At the PBEsol level, HfZr2TiN4 [P-6m2, #187] shows an elastic tensor component C33 of 574.9 GPa, an elastic tensor component C44 of 113.9 GPa, a VRH Poisson's ratio of 0.257, a longitudinal sound velocity v_l (polycrystalline) of 7.424 km/s, a polycrystalline transverse sound velocity of 4.246 km/s and a θ_D^el of 629.9 K.

At the HSE06 level, In5AlAs6 [R3, #146] shows a calculated minimum direct energy gap of 0.774 eV.

According to BEEF-vdW, HfMo3Se2Te6 [P3m1] has an enthalpy of formation of -0.42 eV atom⁻¹.

At the PBEsol level, Na2Cu2ZrTe4 [C2/m, #12] (remark: without LO-TO splitting) shows a top zone-centre optical mode of 198 1/cm.

At the SCAN level, RbMoSeO6 [P312, #149] (remark: doubtful: a missing or small moment may come from starting with too little spin, or none) shows a N(E) within ~0.2 eV of E_F of 0.190 states/eV per atom.

According to AM05, zinc blende InN (+1.6% biaxial strain in the (001) plane, other dimensions held) has a lowest zone-centre optic mode frequency (negative when imaginary) of 415.4 1/cm.

At the PBEsol level, Sc4SnO2Se [P-6m2, #187] shows an atomic volume of 15.5 Å^3/atom.

According to SevenNet-l3i5 (machine-learned potential), MgGeZn3O5 [Imm2, #44] has an atomic volume of 13.3 Å^3/atom.